Simulation summary

## HfF4 (100) with one HfF4 unit added, reaction Hf* + 4 F* + 4 HBr(g) → HfBr4(g) + 4 HF(g) at the added Hf atom (originally bonded to 6 F), 1.52 nm² cell
rev-vdW-DF2//r2SCAN+rVV10 results
remark: r2SCAN+rVV10 missed its lab check on which materials etch
total reaction energy per atom removed: 2.26 eV

## gaseous SnF(hmds), name: (bis(trimethylsilyl)amido)fluorotin
ωB97M-V//ωB97X-D3(BJ) results
remark: not checked against measurements
vertical ionization potential: 8.85 eV
adiabatic ionization energy: 8.07 eV
E(neutral) − E(anion) with both at the neutral equilibrium geometry: 0.68 eV
electron affinity (adiabatic): 1.06 eV
VDE of the anion: 1.43 eV

## 4H-SiC (P63mc), Mg on Si's site next to Mg on Si's site, 4H polytype, charge 0, spin 2, on the hexagonal site of Si and the quasi-cubic site of Si, about C1 symmetry, nucleus: C with 3 Si at 1.82 to 1.84 Å and 1 Mg at 2.08 Å, 3.21 Å from the atom with the most spin
r2SCAN on HSE06 geometries results
remark: a state with opposed spins is lower; the ground state is unsure; in a test radical the isotropic part was over 25% off the all-electron value
¹³C isotropic hyperfine parameter a_iso: 8.96 MHz
¹³C anisotropic hyperfine parameter b (A∥ = a + 2b): 4.54 MHz

## a-In–Ga–Zn–O with cation ratio In:Ga:Zn = 3:1:2, O atom (bonded to 3 In and 1 Zn; to 4 In without the defect; 3.84 Å from the defect) at two interstitial H from a split H2 (charge 0; as one H on metal and a hydroxyl; the metals nearest to either H are Zn at 1.6 Å, Zn at 1.9 Å, Ga at 2.3 Å, Zn at 2.5 Å and In at 2.7 Å)
r2SCAN results
remark: such values missed their lab check; a learned potential made the glass; includes a lasting rearrangement of the glass
¹⁷O quadrupolar coupling constant C_Q: 2.39 MHz
ηQ: 0.09

## amorphous Al2O3/amorphous In3GaZn2O8 heterostructure, Al atom (bonded to 4 O at 1.77 to 1.82 Å; 2.1 Å from the defect's centre; 2.8 Å into the amorphous Al2O3 from the interface) at an O vacancy (charge +2; 3.3 Å into the amorphous Al2O3 from the interface) in a stack
PBEsol ΔSCF on HSE06 geometries results
remark: atoms' shifts narrowly missed their lab check; one small model of the interface; includes a wider rearrangement of the stack; the frozen core made Al's shifts 12% off in test molecules
Al 2p binding energy shift with respect to the same atom without the defect: 0.89 eV
Al 2p core-level shift in the initial-state approximation, with respect to the same atom in the absence of the defect: 0.89 eV
final-state component of the Al 2p CLS vs. the same atom in the defect-free cell: 0.00 eV

## individual Cr atom on the (110) surface of Al
transition-state theory on r2SCAN+rVV10 results
remark: this method missed its lab check on barriers; the adatom is metastable, as it's lower once it enters or rearranges the surface; the prefactor is assumed, and may be tenfold off
adatom-surface atom exchange rate per path at 25 °C: 2.3e+07 s⁻¹
adatom-surface atom exchange rate per path at 100 °C: 2.5e+08 s⁻¹
adatom-surface atom exchange rate per path at 250 °C: 3.8e+09 s⁻¹
adatom-surface atom exchange rate per path at 400 °C: 1.7e+10 s⁻¹

## zinc-blende GaP (F-43m), Zn on Ga's site next to Zn on Ga's site, charge -1, spin 1/2, about C2v symmetry, nucleus: P with 4 Ga at 2.36 to 2.38 Å, 7.7 Å from the atom with the most spin, mean of 2 alike
PBEsol on HSE06 geometries results
remark: probably depends on the cell's size; the isotropic part lacks core polarization; in a test radical the isotropic part was over 25% off the all-electron value
isotropic ³¹P hyperfine coupling constant: 9.16 MHz
anisotropic part of the ³¹P hyperfine tensor, (A∥ − a_iso)/2: 10.1 MHz

## RuSi (Pm-3m), Ti diffusing by the vacancy mechanism, on Ru's site, paired with a vacancy of Ru
r2SCAN results
remark: not checked against measurements
vacancy–solute binding energy, positive for attraction: 0.11 eV

## bilayer of GaSe-type GaInSe2 (Se-In-Ga-Se from the bottom) on GaSe-type GaInSe2 (Se-Ga-In-Se from the bottom) in AbbA AccA stacking, sites lettered from the bottom, anions in capitals
rev-vdW-DF2 results
remark: not checked against measurements; sensitive to the choice of valence shells
total energy relative to AbbA BaaB stacking: 72.38 meV per unit cell
perpendicular distance between facing atomic planes of neighbouring layers: 3.744 angstrom

## amorphous ternary oxide containing gallium and zinc in a mole ratio of 1 to 2, Zn atom (bonded to 4 O; 3.79 Å from the defect) at interstitial H (charge -1; as H on metal; nearest metals Zn at 1.6 Å, Zn at 1.6 Å, Ga at 3.0 Å, Zn at 3.5 Å and Zn at 3.6 Å)
r2SCAN results
remark: not checked against measurements; a learned potential made the glass; usually not the lowest form at this charge; includes a lasting rearrangement of the glass; without the cell's charged background, about 0.2 eV higher per unit of positive charge; with the core hole its sign may differ
initial-state Zn 1s core-level binding energy shift relative to the Zn average in the defect-free film: 0.19 eV
initial-state Zn 1s core-level binding energy shift relative to the same atom in the defect-free structure: 0.09 eV

## monoclinic ZrO2 (P21/c), Ge on Zr's site next to Hf on Zr's site, charge -1, spin 1/2, about C1 symmetry, nucleus: O with 3 Zr at 2.08 to 2.19 Å, 2.57 Å from the atom with the most spin
HSE06 results
remark: this charge is never the stable one
smallest-magnitude principal value of the ¹⁷O hyperfine tensor: -27.8 MHz
intermediate-magnitude principal value of the ¹⁷O hyperfine tensor: -27.9 MHz
¹⁷O HFC principal value Aii (greatest in magnitude): -42.5 MHz
core contribution to the ¹⁷O Fermi contact term: 3.37 MHz

## gaseous SiHF3, name: trifluorosilane
binary-encounter-Bethe (BEB) theory on G0W0 levels//ωB97X-D3(BJ) results
remark: this method missed its lab check
maximum total electron-impact ionization cross section: 5.96 Å²

## zincblende InP (F-43m), O_P-Mg_In associate, charge 0, C3v symmetry, local vibrational mode: the 2nd highest of 4, 2-fold degenerate, in a phonon gap
PBEsol at r2SCAN's lattice results
remark: its lab check passed, but had no case like this
harmonic vibrational frequency (64-site supercell, single k-point): 253 1/cm

## amorphous ternary oxide containing indium and gallium in a mole ratio of 2 to 1, In atom (neighbours O at 2.16, 2.19, 2.24, 2.24 and 2.29 Å; H at 1.89 Å; nearest metal In at 3.29 Å; 1.89 Å from the defect) at an O vacancy holding one H (charge +1; as H on metal; the missing O was bonded to 4 In; nearest metals In at 2.0 Å, In at 2.2 Å, In at 2.3 Å, In at 2.6 Å and In at 3.6 Å)
LAK ΔSCF on r2SCAN geometries results
remark: not checked against measurements; a learned potential made the glass; without the cell's charged background, about 0.2 eV higher per unit of positive charge
ΔBE(In 3d) relative to the In mean in the defect-free film: 0.13 eV

## VN/o-Hf0.5Zr0.5O2/VN stack in short circuit ((001)-oriented Pca2_1 film, V-terminated (111) electrodes), 8 cation planes thick, ordered alloy, rock-salt VN strained to fit the film, abrupt single-domain model, polarization counted from cubic fluorite, polarized from bottom to top, with one O moved from the film's outermost layer into the electrode at the top interface, one per 79 Å², neutral cell, planes counted from the interface that the polarization points away from
r2SCAN+rVV10 results
remark: not checked against measurements; an electrode reconstructed; the vacancy moved or changed its form; the defect may be spread over several sites
DOS at the Fermi level in cation layer 7: 0.0079 per eV per cation
DOS at the Fermi level in cation layer 8: 0.14 per eV per cation

## a-In–Ga–Zn–O with cation ratio In:Ga:Zn = 1:3:2, Ga atom (bonded to 4 O; 2.88 Å from the defect) at an O vacancy with one H 2.5 Å away (charge -1; as H on metal; the missing O was bonded to 2 In, 1 Ga and 1 Zn; the metals nearest to the vacant site are In at 1.8 Å, In at 1.9 Å, Ga at 2.3 Å, Zn at 2.5 Å and Zn at 3.7 Å)
r2SCAN results
remark: such values missed their lab check; a learned potential made the glass; metals trap two of the electrons, and in HSE06 such forms are almost never as stable as charge +1
nuclear quadrupole coupling constant C_Q of ⁷¹Ga: 11.1 MHz
ηQ: 0.28

## diamond cubic Si, Rh_Si defect, neutral, 1 unpaired electron, 1e20 defects/cm³, 300 K, relaxation-time approximation
HSE06 (partly with r2SCAN force constants) + T-matrix and Boltzmann transport results
remark: the same calculation in r2SCAN missed its lab check; leaves out scattering by the defect's spin or reorientation; rough, as its electronic state depends on the k-points
ν at 50% cumulative κL: 4.5 THz
MFP below which phonons contribute 50% of the lattice thermal conductivity: 53 nm

## chd adsorbed on Mo(110) precovered with 10.7 CO per nm², 1.12 nm² cell, chd: 1,3-cyclohexadiene
RPBE//rev-vdW-DF2 results
remark: the same calculation in rev-vdW-DF2 missed its lab check on clean surfaces
adsorption energy E_ads (negative = bound): 0.07 eV

## a free-standing (011) film of 12 cation layers cut from antipolar orthorhombic (Pbca) Hf0.5Zr0.5O2, indexed on a 10.0 × 5.2 × 5.1 Å cell, Hf and Zr in alternate planes, bare
r2SCAN+rVV10 results
remark: not checked against measurements
γ_surf (mean of both faces): 2.07 J/m2
energy above the bulk monoclinic (P21/c) polymorph: 413.9 meV per cation
energy of the uncleaved crystal above the bulk monoclinic phase (space group P21/c): 21.6 meV per cation
magnitude of the vacuum-level step across the film: 0.13 eV

## SiH2I2 adsorbate on tetragonal WSi2(112) (Si termination) precovered with CH3 at 4.8 nm⁻², 1.24 nm² cell
RPBE//rev-vdW-DF2 results
remark: the same calculation in rev-vdW-DF2 missed its lab check on clean surfaces
adsorption energy E_ads (negative = bound): 0.18 eV
change in adsorption energy relative to the clean surface (positive = weaker binding): -0.01 eV

## rocksalt MgO, Ga_Mg defect, charge 0, spin 1/2, about Oh symmetry, nucleus: O with 6 Mg at 2.10 to 2.11 Å, 3.64 Å from the atom with the most spin, mean of 8 alike
HSE06 results
remark: this charge is never the stable one
smallest-magnitude principal value of the ¹⁷O hyperfine tensor: -4.64 MHz
intermediate-magnitude principal value of the ¹⁷O hyperfine tensor: -4.64 MHz
¹⁷O HFC principal value Aii (greatest in magnitude): -5.30 MHz
core contribution to the ¹⁷O Fermi contact term: -0.10 MHz

## Si–C bond cleavage in the low-k organosilicate cluster model Si(OSiH3)2(OH)–CH3 by two HF molecules in aqueous solution, 3 further explicit waters, etchant at 1 mol/L, its parts already together, an alternative to the lowest path found, associative path
ωB97M-V/SMD//B3LYP-D4 results
remark: this method missed its lab check
ΔG‡ at 25 °C (maximum rise in G from the reactants or any prior minimum): 181.1 kJ/mol

## F⁻-induced Si–N bond scission in Si(OH)3-NHSiH3 (a cluster representing silicon nitride) in water, 6 further explicit waters, etchant at 1 mol/L, associative path
ωB97M-V/C-PCM//B3LYP-D4 results
remark: this method missed its lab check; ωB97M-V's Si-N barriers are far below those from measured etch rates
ΔG‡ at 25 °C (maximum rise in G from the reactants or any prior minimum): 47.2 kJ/mol
base-10 logarithm of the per-bond Eyring rate in s⁻¹ at 25 °C and an etchant concentration of 1 mol L⁻¹: 4.5

## As-substituted 2H-MoS2 (P63/mmc, 1.56% of S replaced, N_As = 5.8×10²⁰ cm⁻³), bulk layered crystal, periodic array of neutral dopants, at the undoped r2SCAN+rVV10 lattice, no spin-orbit coupling
LAK on r2SCAN+rVV10 geometries results
remark: not checked against measurements
host-core-aligned shift of the valence band maximum (VBM) with doping: 0.061 eV
unfolded weight at the valence band edge Ev: 97 %
As-projected weight of the valence-band edge: 1.5 %
doping-induced conduction band edge shift (aligned at the host cores): 0.015 eV
spectral weight retained by the conduction band edge: 98 %
As character of the CBM: 0.2 %